First-principles data

transition-state theory on r2SCAN+rVV10 predicts that MoO2Br2 adsorbed on a full inhibitor layer of aniline (bound by aniline + OH* → C6H6N* + H2O; 4.5 per nm²) on amorphous Al2O3 with 7.2 OH per nm² (1.11 nm² cell, gas at 10 Pa) (remark: not checked against measurements; one patch of a glass that a learned potential made; the slab has a lower form; with estimated vibrations) has a log10 θeq of the intact molecule at 400 °C, neglecting reactions of -11.6.
rev-vdW-DF2 gives Cu substituting for one Ni atom 4.0 Å beneath the (111) surface of ferromagnetic Ni a height h of Cu above the top atoms of the bare surface of -4.00 Å, an off-site relaxation distance of copper of 0.01 Å, a d_min(Cu–Ni) of 2.48 Å, an AIM atomic charge q_Cu of 0.04 e, a change in the slab's magnetic moment of -1.0 μB and a max. host atom displacement of 0.03 Å.
rev-vdW-DF2 predicts that VF4 in P21/c (remark: has imaginary modes; open d shells are described poorly without a U) has a closest F–F separation of 2.597 Å and a minimum F-V distance of 1.739 Å.
HISS predicts that nitrogen incorporated in place of oxygen in an amorphous Ga-Zn-O network (Ga-to-Zn ratio of 1 to 1) (site: O, original coordination: 2 Ga (1.80, 1.83 Å) + 1 Zn (1.95 Å), Fermi level: CBM, reference states: ½N₂ and ½O₂) (remark: a learned potential made the glass; not checked against measurements, and a related check on crystals missed; one site in one model) has a formation energy in charge state +1 of 6.64 eV and a formation energy in charge state -1 of 3.62 eV.
ωB97M-V//ωB97X-D3(BJ) gives gaseous MoCl2(NCMe)2 (name: bis(acetonitrile)dichloromolybdenum) an energy change on structural relaxation of the cation after vertical ionization of -0.50 eV.
transition-state theory on r2SCAN+rVV10 gives the reaction Hf(NMe2)4 → C8H23HfN4* + H* (by C-H scission; Hf(NMe2)4 = tetrakis(dimethylamido)hafnium) at a full inhibitor layer of methanethiol (bound by MeSH → CH3S* + ½ H2; 8.1 per nm²), less one molecule per cell, on clean W(110) surface (cell footprint 1.48 nm², gas pressure set to 10 Pa) (remark: not checked against measurements; a product has no bond to the surface, and might desorb; an unconfirmed saddle; the reference layer relaxed to a lower form; with estimated vibrations) a log10 of the backward rate constant (s⁻¹) at 250 °C of -4.1.
r2SCAN+rVV10 predicts that acetic acid adsorbed on amorphous Si₃N₄ with 4.3 NH₂ and 4.3 NH per 100 Å² of surface (slab cell with a surface area of 1.16 nm²) (remark: one patch of a glass that a learned potential made; the slab has a lower form) has a shortest distance from the molecule's H to the surface's N of 1.56 Å, a shortest distance from the molecule's O to the surface's H of 1.89 Å, a Δd_max(O–H)/d0 upon adsorption of 8 % and a Bader charge of the adsorbate of -0.10 e.
LAK ΔSCF on r2SCAN geometries gives a Zn atom (neighbours O at 1.96, 1.99, 2.03 and 2.05 Å; nearest metal In at 3.16 Å; 2.34 Å from the defect) at an O vacancy (charge +2; the missing O was bonded to 2 In and 2 Zn; nearest metals Zn at 2.3 Å, In at 2.5 Å, Zn at 3.1 Å, Ga at 3.3 Å and In at 3.3 Å) in amorphous InGaZnO4 of low density (5.24 g/cm³) (remark: not checked against measurements; a learned potential made the glass; without the cell's charged background, about 0.2 eV higher per unit of positive charge) a XPS chemical shift ΔEb of the Zn 2p level relative to its mean in the defect-free film of 0.68 eV.
r2SCAN on r2SCAN+rVV10 geometries gives the reaction Zr-O + H2O → Zr-OH + H-O of one molecule with one Zr-O bond in amorphous Zr2Al2O7 (at one 2.28 Å bond picked as typical, with the attacked Zr bonded to 8 O, and the leaving O to 2 Al and 2 Zr at angles of 99°, 102° and 135° to the bond) (remark: not checked against measurements; a learned potential made the glass; other bonds change too; the search is unsure in glasses with a metal) an energy of the molecular precursor state relative to the gas-phase molecule plus the empty glass of 2.09 eV.
RPBE//rev-vdW-DF2 predicts that the reaction RuH* + H* → Ru* + H2* on Ru/Si-terminated CsCl-type RuSi(110) (remark: a lower path, on which other bonds change too, may exist) has an activation energy relative to the separately adsorbed reactants of 1.26 eV.
r2SCAN+rVV10 gives w-AlN:Sc with Sc at 50% of cation sites, located in every other (0001) cation plane (Al₂₄Sc₂₄N₄₈ cell relaxed to zero stress, spatially uniform P reversal passing through the layered hexagonal configuration) (remark: not checked against measurements) a ΔEsw (switching barrier) of 72.0 meV per formula unit and an energy difference between the reversed and initial states at fixed dopant positions of 0.0 meV per formula unit.
transition-state theory on CCSD(T)//PBE0-D3(BJ) with Lindemann falloff predicts that the gas-phase reaction Al(N(CH3)2)(C2H5)2 → AlH(C2H5)2 + CH3NCH2 (remark: the same calculation in ωB97M-V missed its lab check on main-group rates; the saddle lies below the separated products) has a common logarithm of the gas-phase rate coefficient in s⁻¹ at 300 °C, N₂ pressure 100 Pa of -2.1.
ωB97M-V without VV10//ωB97X-D3(BJ) gives gaseous ZnEt2 (name: diethylzinc (DEZ)) (remark: not checked against measurements) a mean static electronic polarizability volume α′ of 11.6 Å^3.
DFT-r2SCAN gives an O atom (bonded to 3 In; 3.15 Å from the defect) at interstitial H (charge -1; as H on metal; nearest metals In at 1.8 Å, In at 2.0 Å, In at 2.9 Å, In at 3.0 Å and Ga at 3.0 Å) in a-In–Ga–Zn–O with cation ratio In:Ga:Zn = 4:1:1 (remark: such values missed their lab check; a learned potential made the glass; usually not the lowest form at this charge) an oxygen-17 quadrupolar coupling C_Q of 4.89 MHz and a quadrupolar asymmetry parameter ηQ of 0.78.
LAK gives F on O's site in a stack of monoclinic ZrO2(010) between TiN(001) electrodes with 5.5 more O per nm² (4.6 Å from the electrode's outer plane at interface 1, in the monoclinic ZrO2, at a site bonded to 3 Zr, 9.2×10¹³ per cm²) (remark: one site in one model; not checked against measurements) an E^f at EF of the metal electrode, vs. F₂ and O₂ molecules of -0.60 eV.
transition-state theory on rev-vdW-DF2 with r2SCAN+rVV10's prefactor gives a single P adatom on bare InP(110) (remark: the same calculation in r2SCAN+rVV10 missed its lab check on barriers) an adatom hop rate per path along the second-easiest diffusion direction at 25 °C of 0.026 s⁻¹, an adatom hop rate per path along the second-easiest diffusion direction at 100 °C of 22 s⁻¹, an adatom hop rate per path along the second-easiest diffusion direction at 250 °C of 50000 s⁻¹ and an adatom hop rate per path along the second-easiest diffusion direction at 400 °C of 3.6e+06 s⁻¹.